Calculated properties

r2SCAN+rVV10 gives AgScSnSe4 (Imma) an interband ε2 at 3 eV of 6.5 and an interband ε2 at 5 eV of 9.9.

DFT-r2SCAN predicts that Mo6W5Zr (Immm, #71) has an interband ε2 at 0.5 eV of 73, an interband ε2 at 0.75 eV of 32, an interband ε2 at 1 eV of 31, an interband ε2 at 1.25 eV of 34, an interband ε2 at 1.5 eV of 33 and an interband ε2 at 2 eV of 23.

DFT-r2SCAN predicts that ZnScGe (P6_3/mmc, #194) has an interband ε2 at 0.5 eV of 8.1, an interband ε2 at 0.75 eV of 17, an interband ε2 at 1 eV of 28, an interband ε2 at 1.25 eV of 29, an interband ε2 at 1.5 eV of 34 and an interband ε2 at 2 eV of 23.

DFT-r2SCAN gives Al2NbTi9 (P4/mmm, #123) an interband ε2 at 0.5 eV of 109, an interband ε2 at 0.75 eV of 62, an interband ε2 at 1 eV of 46, an interband ε2 at 1.25 eV of 38, an interband ε2 at 1.5 eV of 30 and an interband ε2 at 2 eV of 21.